First-principles data

At the B3LYP-D4/C-PCM level, the third transition state in the aqueous cleavage of the Si-Si bond of Si(SiH3)F2-SiH3 (a cluster model of silicon) by water (helped by ethylenediamine) (3 further explicit waters, etchant at 1 mol/L, associative path; at this point: Si-Si breaks) shows a Si-Si distance (bond to the leaving group) of 2.902 Å and a magnitude of the imaginary frequency of 98 cm-1.